Relaxed structures from a DFT study of As on In's site at the P core of the 30° Shockley partial in InP (F-43m)

They can include metastable forms and reference structures, such as a clean host or a free molecule. Learned potentials proposed many of the starting structures, and made any amorphous part.

The defect in the dipole's cell (AsIn287P288), relaxed in r2SCAN:
576
Lattice="22.3452 -20.4671 0.9988 21.172 20.4671 -0.9253 0 0 16.707" pbc="T T T"
P 13.01 9.79 -0.409
In 27.552 7.226 -0.252
In 15.438 10.632 -0.275
In 29.91 10.659 -0.335
P 17.9 6.395 -0.229
P 25.146 6.378 -0.193
In 20.32 7.236 -0.191
P 20.295 9.793 -0.202
P 27.517 9.785 -0.249
In 22.71 10.645 -0.195
P 15.471 13.193 -0.247
In 17.895 14.042 -0.166
In 25.131 14.07 -0.178
In 25.221 3.821 -0.136
P 22.723 13.206 -0.149
P 17.969 16.6 -0.069
P 25.183 16.638 -0.078
In 20.392 17.469 -0.043
P 13.548 -0.475 0.065
In 28 -2.982 0.231
In 13.552 -3.026 0.25
P 30.532 -7.239 0.39
P 32.977 -3.746 0.369
In 11.184 -6.551 0.475
In 32.951 -6.327 0.484
P 11.231 -4.04 0.454
P 8.742 -7.263 0.633
In 6.414 -2.95 0.833
In 35.417 -2.93 0.853
P 42.958 -0.44 1.112
In 4.167 0.472 1.117
P 6.594 -0.333 1.157
In 40.563 0.425 1.172
P 35.619 -0.398 1.285
P 4.387 3.016 1.263
In 6.843 3.765 1.306
P 9.936 -0.569 1.383
P 6.931 6.332 1.44
In 35.923 3.886 1.52
P 35.968 6.437 1.559
In 9.361 7.179 1.611
P 11.892 2.892 1.706
P 33.519 3.128 1.691
In 31.146 7.295 1.706
P 31.131 9.842 1.735
In 11.793 10.66 1.663
In 14.294 3.816 1.837
P 14.24 6.374 1.756
P 28.763 6.391 1.83
In 16.666 7.225 1.849
P 16.654 9.783 1.824
In 26.32 10.643 1.846
P 19.187 2.979 1.946
In 28.827 3.829 1.889
P 21.529 6.381 1.904
In 23.941 7.231 1.895
P 23.912 9.79 1.889
In 19.075 10.632 1.884
P 19.095 13.19 1.926
P 26.323 13.204 1.892
In 21.509 14.045 1.946
P 31.265 -0.456 1.979
P 26.429 2.97 1.956
In 21.6 3.825 1.965
P 21.565 16.603 2.045
In 23.972 17.471 2.027
P 24.179 -0.443 2.103
In 12.206 0.35 2.05
In 19.35 0.428 2.121
In 26.579 0.415 2.068
P 16.95 -0.425 2.161
P 19.525 -17.483 2.302
In 21.929 -16.617 2.255
P 22.003 -14.06 2.336
In 24.416 -13.205 2.34
P 19.586 -7.237 2.346
In 21.997 -6.391 2.331
P 21.932 -3.837 2.251
In 17.101 -2.979 2.278
In 24.346 -2.994 2.263
In 33.508 0.661 2.334
In 17.198 -13.193 2.397
P 17.203 -10.639 2.42
P 24.445 -10.649 2.369
In 19.61 -9.792 2.371
In 26.87 -9.816 2.416
P 26.86 -7.256 2.381
In 14.755 -6.395 2.431
P 14.706 -3.84 2.376
P 29.235 -3.844 2.353
In 9.993 -2.966 2.401
In 31.654 -2.954 2.393
In 29.282 -6.402 2.457
P 31.728 -10.709 2.56
In 12.376 -9.812 2.563
P 12.36 -7.261 2.598
P 34.164 -7.23 2.6
In 7.552 -6.407 2.737
In 36.597 -6.405 2.83
P 7.623 -3.852 2.836
P 36.659 -3.845 2.923
In 39.105 -3.011 3.025
P 2.942 -0.436 3.141
As 7.928 0.279 3.118
P 39.37 -0.462 3.244
In 0.558 0.441 3.172
In 36.978 0.371 3.354
P 8.039 2.734 3.386
P 37.095 2.956 3.573
In 10.554 3.618 3.734
P 10.55 6.228 3.719
In 34.773 7.27 3.664
In 32.378 3.989 3.807
P 32.343 6.518 3.798
In 12.974 7.17 3.826
P 12.993 9.753 3.77
In 29.929 10.668 3.838
P 17.888 6.373 3.948
In 27.558 7.243 3.92
P 27.528 9.801 3.924
In 15.419 10.62 3.901
P 15.45 13.186 3.931
P 15.526 2.968 3.958
P 30.035 2.968 3.964
In 17.954 3.816 4.019
In 25.22 3.825 4.036
P 25.154 6.383 3.98
In 20.309 7.223 3.986
P 20.289 9.781 3.972
In 22.704 10.637 3.981
P 22.72 13.198 4.023
In 17.876 14.034 4.016
In 25.129 14.062 3.992
In 30.124 0.387 4.106
P 22.818 2.971 4.06
P 17.94 16.593 4.121
P 25.191 16.628 4.084
In 20.358 17.464 4.141
P 27.734 -0.454 4.194
P 20.585 -0.437 4.194
In 15.646 0.421 4.203
In 22.979 0.419 4.181
P 23.114 -17.47 4.346
In 20.722 -2.989 4.333
P 13.205 -0.436 4.306
In 18.312 -16.63 4.399
In 25.525 -16.593 4.353
P 25.62 -14.043 4.437
In 20.793 -13.208 4.43
P 23.21 -7.243 4.428
In 18.38 -6.394 4.437
P 25.568 -3.851 4.371
P 18.32 -3.84 4.359
In 13.477 -2.983 4.449
In 27.987 -2.997 4.415
P 18.387 -14.067 4.472
In 28.054 -13.227 4.499
P 28.094 -10.663 4.515
P 20.813 -10.649 4.457
In 16.002 -9.798 4.518
In 23.227 -9.8 4.453
P 15.978 -7.247 4.501
In 25.631 -6.407 4.457
P 32.991 -3.736 4.542
P 13.603 -10.653 4.616
In 30.521 -9.809 4.625
P 30.535 -7.234 4.564
In 11.115 -6.328 4.648
P 11.049 -3.734 4.63
In 32.954 -6.32 4.658
P 8.741 -7.245 4.81
In 6.421 -2.943 4.916
In 35.456 -2.973 5.023
P 6.546 -0.349 5.055
In 33.594 0.654 5.133
In 4.126 0.463 5.225
P 42.873 -0.443 5.312
In 40.482 0.425 5.382
P 4.384 3.003 5.44
P 35.839 -0.475 5.488
In 6.839 3.767 5.483
P 6.925 6.337 5.578
In 35.95 3.893 5.678
P 35.977 6.441 5.738
In 9.357 7.175 5.774
In 11.79 10.659 5.835
P 11.831 2.869 5.917
P 33.562 3.105 5.865
P 14.222 6.349 5.938
In 31.14 7.303 5.905
P 31.129 9.847 5.918
In 14.269 3.786 6.018
In 28.816 3.833 6.031
P 28.758 6.394 6.002
In 16.652 7.21 6.021
P 16.645 9.771 5.996
In 26.313 10.627 6.022
P 19.192 2.974 6.119
P 26.42 2.97 6.129
In 21.604 3.82 6.14
P 21.528 6.376 6.078
In 23.94 7.223 6.068
P 23.906 9.78 6.064
In 19.068 10.621 6.057
P 19.091 13.18 6.097
P 26.302 13.184 6.07
In 21.505 14.04 6.116
P 16.964 -0.438 6.249
P 31.471 -0.384 6.181
P 21.563 16.598 6.209
In 23.97 17.47 6.183
P 24.154 -0.448 6.293
In 19.36 0.423 6.251
In 26.543 0.415 6.268
In 21.908 -16.612 6.44
P 21.929 -3.84 6.435
In 17.104 -2.989 6.433
In 24.342 -2.998 6.444
P 19.502 -17.482 6.481
P 21.995 -14.055 6.516
In 24.407 -13.194 6.525
P 24.445 -10.639 6.546
P 19.585 -7.238 6.529
In 21.996 -6.394 6.512
P 14.714 -3.86 6.505
P 29.262 -3.821 6.526
In 12.096 0.382 6.516
In 17.206 -13.19 6.573
P 17.205 -10.637 6.603
In 19.612 -9.793 6.551
In 26.872 -9.806 6.593
P 26.87 -7.245 6.556
In 14.76 -6.414 6.588
In 29.294 -6.385 6.632
In 31.684 -2.91 6.568
P 31.726 -10.712 6.728
In 12.375 -9.817 6.693
P 12.358 -7.266 6.675
P 34.159 -7.231 6.774
In 7.524 -6.423 6.907
In 9.932 -3.094 6.874
In 36.593 -6.409 7.019
P 7.522 -3.87 6.999
P 36.644 -3.851 7.131
In 39.082 -2.997 7.216
P 2.935 -0.436 7.281
In 0.555 0.439 7.324
In 7.651 0.454 7.261
P 39.305 -0.445 7.474
In 36.914 0.45 7.611
P 8.081 2.966 7.594
P 9.915 -0.624 7.718
P 37.093 3.006 7.764
In 34.761 7.279 7.837
In 10.561 3.738 7.936
P 10.573 6.315 7.901
P 13.005 9.784 7.945
In 32.364 3.906 7.956
P 32.351 6.461 7.966
In 12.995 7.212 8.006
In 29.907 10.656 8.015
P 15.553 2.971 8.129
P 29.998 3.001 8.13
P 17.893 6.385 8.121
In 27.551 7.222 8.1
P 20.285 9.781 8.149
P 27.515 9.78 8.103
In 15.434 10.627 8.078
P 15.466 13.188 8.107
In 30.181 0.453 8.211
P 22.815 2.967 8.239
In 17.968 3.833 8.189
In 25.221 3.819 8.217
P 25.145 6.375 8.159
In 20.314 7.225 8.16
In 22.699 10.628 8.156
P 22.7 13.185 8.2
In 17.89 14.038 8.188
In 25.105 14.036 8.169
P 27.788 -0.437 8.34
P 17.961 16.596 8.287
P 25.13 16.592 8.26
In 20.381 17.466 8.317
P 13.519 -0.492 8.443
P 20.541 -0.434 8.373
In 15.858 0.436 8.357
In 22.945 0.412 8.366
P 23.112 -17.472 8.518
In 25.526 -16.596 8.533
P 18.302 -3.836 8.536
P 25.581 -3.842 8.545
In 20.708 -2.986 8.509
In 18.322 -16.619 8.587
P 25.621 -14.045 8.611
In 20.796 -13.203 8.614
P 20.819 -10.646 8.636
In 23.231 -9.795 8.634
P 23.218 -7.239 8.605
In 18.368 -6.392 8.614
In 25.638 -6.399 8.632
In 13.552 -3.045 8.616
In 28.001 -2.982 8.584
P 18.391 -14.059 8.654
In 28.059 -13.24 8.667
P 28.094 -10.672 8.686
In 15.988 -9.799 8.696
P 15.961 -7.244 8.68
P 30.532 -7.239 8.74
P 32.978 -3.746 8.722
P 13.577 -10.632 8.787
In 30.52 -9.814 8.797
In 11.178 -6.568 8.819
In 32.951 -6.327 8.835
P 11.225 -4.052 8.806
P 8.733 -7.266 8.976
In 6.346 -3.004 9.112
In 35.418 -2.93 9.208
P 6.38 -0.441 9.266
In 4.048 0.477 9.399
P 42.933 -0.444 9.499
In 40.546 0.424 9.544
P 35.625 -0.398 9.645
P 4.399 3.012 9.615
In 6.855 3.834 9.676
P 6.922 6.388 9.78
In 35.923 3.885 9.875
P 35.968 6.437 9.912
P 9.967 -0.637 9.966
P 33.519 3.127 10.046
In 9.362 7.204 9.966
In 11.798 10.672 10.015
P 11.895 2.92 10.058
P 14.247 6.381 10.111
In 31.143 7.295 10.06
P 31.126 9.844 10.089
In 14.308 3.824 10.187
In 28.827 3.828 10.243
P 28.761 6.389 10.184
In 16.672 7.228 10.201
In 23.939 7.225 10.248
P 16.657 9.786 10.177
P 23.906 9.782 10.241
In 19.077 10.633 10.237
In 26.314 10.631 10.199
P 26.31 13.187 10.241
P 31.267 -0.455 10.333
P 19.188 2.976 10.297
P 26.428 2.969 10.31
In 21.601 3.823 10.317
P 21.527 6.378 10.255
P 19.095 13.191 10.279
In 21.51 14.045 10.3
In 12.248 0.404 10.444
In 26.579 0.414 10.421
P 21.57 16.603 10.398
In 23.979 17.472 10.376
P 16.962 -0.432 10.499
P 24.179 -0.444 10.454
In 19.358 0.426 10.466
In 21.919 -16.614 10.62
P 21.933 -3.837 10.604
In 17.111 -2.986 10.627
In 24.347 -2.996 10.616
P 19.517 -17.483 10.66
P 22.001 -14.057 10.696
In 24.414 -13.201 10.707
P 24.444 -10.645 10.726
In 19.611 -9.794 10.726
P 26.861 -7.255 10.733
P 19.587 -7.239 10.7
In 21.998 -6.392 10.686
P 14.721 -3.859 10.725
P 29.235 -3.844 10.706
In 31.654 -2.953 10.746
In 33.511 0.66 10.691
In 17.199 -13.195 10.752
P 17.203 -10.641 10.774
In 26.87 -9.815 10.768
In 14.76 -6.414 10.781
In 29.282 -6.401 10.809
In 9.965 -3.108 10.792
P 31.73 -10.688 10.911
In 12.378 -9.83 10.908
P 12.366 -7.284 10.934
P 34.167 -7.22 10.953
In 7.537 -6.426 11.083
In 36.601 -6.399 11.184
P 7.562 -3.873 11.151
In 7.822 0.423 11.198
P 36.662 -3.841 11.28
In 39.11 -3.01 11.385
P 2.97 -0.437 11.505
In 0.582 0.438 11.544
P 39.373 -0.462 11.622
In 36.981 0.372 11.72
P 8.143 2.927 11.739
P 37.093 2.958 11.93
In 34.772 7.268 12.018
In 10.607 3.727 12.094
P 10.59 6.31 12.073
P 13.011 9.789 12.123
In 32.377 3.989 12.161
P 32.341 6.519 12.151
In 13.007 7.216 12.182
In 29.923 10.671 12.194
P 15.538 2.973 12.309
P 30.034 2.968 12.318
P 17.894 6.378 12.301
P 25.153 6.383 12.334
In 20.313 7.226 12.339
In 27.557 7.241 12.275
P 20.292 9.784 12.326
P 27.524 9.799 12.28
In 15.437 10.64 12.256
In 22.706 10.637 12.334
P 15.463 13.203 12.285
In 25.13 14.057 12.345
P 22.817 2.972 12.414
In 17.963 3.821 12.372
In 25.22 3.825 12.39
P 22.721 13.197 12.377
In 17.89 14.045 12.372
P 25.198 16.619 12.434
P 27.733 -0.455 12.548
P 20.59 -0.436 12.543
In 22.983 0.419 12.533
In 30.123 0.387 12.459
P 17.959 16.603 12.479
In 20.382 17.469 12.501
P 13.271 -0.451 12.638
In 15.694 0.426 12.55
P 23.127 -17.471 12.699
In 25.546 -16.605 12.71
P 25.568 -3.852 12.726
P 18.325 -3.841 12.712
In 20.725 -2.988 12.686
In 18.31 -16.629 12.758
P 18.387 -14.066 12.83
P 25.628 -14.05 12.795
In 20.793 -13.208 12.79
P 20.813 -10.648 12.815
In 23.227 -9.798 12.812
P 23.21 -7.242 12.784
In 18.381 -6.395 12.79
In 25.633 -6.409 12.813
In 13.496 -3.002 12.793
In 27.987 -2.998 12.769
In 28.055 -13.211 12.863
P 28.095 -10.651 12.871
In 16.002 -9.803 12.872
P 15.98 -7.252 12.856
P 30.536 -7.226 12.919
P 32.991 -3.731 12.896
P 13.601 -10.656 12.97
In 30.523 -9.799 12.98
In 11.129 -6.39 12.997
In 32.956 -6.314 13.011
P 11.086 -3.81 12.972
P 8.731 -7.24 13.168
In 6.437 -2.98 13.288
In 35.457 -2.971 13.378
P 6.731 -0.424 13.418
In 4.297 0.436 13.532
In 33.59 0.655 13.489
P 42.918 -0.441 13.694
In 40.517 0.425 13.75
P 35.833 -0.473 13.846
P 4.446 2.991 13.777
In 6.891 3.808 13.825
P 6.939 6.37 13.943
In 35.948 3.895 14.034
P 35.975 6.444 14.095
In 9.371 7.202 14.134
P 33.561 3.107 14.219
In 11.799 10.674 14.19
P 11.864 2.896 14.258
P 14.241 6.369 14.291
In 31.138 7.304 14.258
P 31.127 9.849 14.272
In 14.29 3.806 14.373
In 28.815 3.834 14.385
P 21.531 6.381 14.433
P 28.757 6.395 14.357
In 16.667 7.225 14.376
In 23.943 7.227 14.423
P 16.658 9.785 14.351
P 23.908 9.785 14.419
In 19.081 10.634 14.413
In 26.315 10.633 14.379
P 26.305 13.191 14.428
P 31.468 -0.384 14.536
P 19.195 2.98 14.475
P 26.419 2.971 14.483
In 21.607 3.825 14.494
P 19.108 13.193 14.453
In 21.524 14.054 14.473
In 24.017 17.489 14.542
P 16.986 -0.434 14.606
P 24.152 -0.447 14.648
In 19.377 0.429 14.606
In 26.542 0.415 14.622
P 21.602 16.614 14.568
P 19.512 -17.482 14.835
In 21.92 -16.618 14.793
P 21.928 -3.837 14.791
In 17.111 -2.986 14.786
In 24.342 -2.997 14.798
In 12.162 0.394 14.799
P 22.002 -14.059 14.872
In 17.204 -13.188 14.929
In 24.415 -13.198 14.881
P 24.448 -10.642 14.902
In 19.61 -9.79 14.906
P 19.583 -7.235 14.886
P 26.871 -7.246 14.914
In 14.762 -6.416 14.942
In 21.995 -6.391 14.867
P 14.723 -3.863 14.857
P 29.262 -3.821 14.881
In 31.683 -2.909 14.923
P 17.203 -10.635 14.96
In 26.875 -9.808 14.956
P 12.364 -7.278 15.042
In 29.294 -6.384 14.988
P 31.733 -10.69 15.085
In 12.377 -9.825 15.053
P 34.164 -7.22 15.129
In 9.961 -3.146 15.179
In 7.527 -6.415 15.282
In 36.598 -6.402 15.373
P 7.535 -3.859 15.391
P 36.65 -3.846 15.484
In 39.088 -2.995 15.568
P 3.102 -0.42 15.64
In 0.674 0.429 15.682
In 7.778 0.442 15.657
P 39.308 -0.444 15.824
P 10.038 -0.676 15.875
P 8.114 2.969 15.939
In 36.917 0.452 15.964
P 37.096 3.007 16.117
In 34.76 7.283 16.195
In 10.59 3.736 16.29
In 32.362 3.907 16.31
P 10.584 6.316 16.251
P 32.351 6.462 16.318
In 13.002 7.218 16.356
P 15.559 2.981 16.487
P 29.998 3.002 16.484
In 17.972 3.842 16.546
In 30.179 0.453 16.565
P 22.815 2.969 16.595
P 20.54 -0.43 16.735
P 27.786 -0.437 16.695
In 15.876 0.446 16.711
In 22.945 0.415 16.724
P 23.14 -17.476 16.865
In 18.326 -16.619 16.939
In 25.554 -16.612 16.858
P 18.298 -3.831 16.895
P 25.58 -3.842 16.9
In 20.705 -2.982 16.866
P 18.391 -14.059 17.007
P 25.635 -14.058 16.96
In 20.796 -13.203 16.964
In 28.073 -13.25 17.038
P 20.819 -10.646 16.989
In 23.231 -9.795 16.987
P 15.958 -7.237 17.04
P 23.217 -7.239 16.958
In 18.365 -6.387 16.97
In 25.637 -6.398 16.987
P 28.099 -10.68 17.05
In 15.985 -9.793 17.053
P 13.575 -10.628 17.151
In 30.522 -9.814 17.158
